r²SCAN+rVV10 run on Ni2O3 (R-3m), at 4.5 GPa finished: lattice parameter a = 2.789 Å, lattice parameter c = 41.25 Å, ρ = 5.929 g/cm3, average nearest-neighbour interatomic distance = 1.837 Å, average O-site bond length (3 nearest neighbors) = 1.841 Å; vs observed: Ni2O3 (phase not stated) at ambient pressure: density 4.83 g/cm³
rev-vdW-DF2 run on cubic Ge5 N8 Sn1 (F-43m) finished: average electron effective mass = 0.15 m_e
HSE06+BSE run on monoclinic Cr1 H6 Na3 (C2/m), -1% isotropic strain within the (001) plane finished: median photon energy of the optical transitions = 6.087 eV
hybrid DFT (HSE06) run on hexagonal In2 Lu6 Pd1 (P-62m) finished: calculated Eg = 0.00 eV